Ti2CAs in P63/mmc by RPA@r2SCAN -> ΔHf -0.94 eV per atom